| Formula | Symmetry | Case | Theory | Result |
|---|---|---|---|---|
| zinc-blende CdS | F-43m | interstitial B | r²SCAN | net atomic charge of B from Bader analysis, defect charge state +3 1.74 e; net atomic charge of B from Bader analysis, defect charge state +1 0.82 e; net atomic charge of B from Bader analysis, defect charge state 0 0.52 e |
| Al3N4Y | Cm, monoclinic | B-on-Y substitution, alloy with ordered site occupancies | r²SCAN | net atomic charge of B from Bader analysis, defect charge state +2 2.17 e; net atomic charge of B from Bader analysis, defect charge state 0 2.23 e |
| CaF2 | Fm-3m, cubic | B interstitial | r²SCAN | net atomic charge of B from Bader analysis, defect charge state +3 2.52 e; net atomic charge of B from Bader analysis, defect charge state +1 0.97 e; net atomic charge of B from Bader analysis, defect charge state 0 0.28 e; net atomic charge of B from Bader analysis, defect charge state -1 -0.42 e; net atomic charge of B from Bader analysis, defect charge state -3 -1.76 e |
| wurtzite CdSe | P63mc | interstitial B | r2SCAN+rVV10 | net atomic charge of B from Bader analysis, defect charge state +3 0.87 e; net atomic charge of B from Bader analysis, defect charge state +1 0.57 e; net atomic charge of B from Bader analysis, defect charge state 0 0.26 e |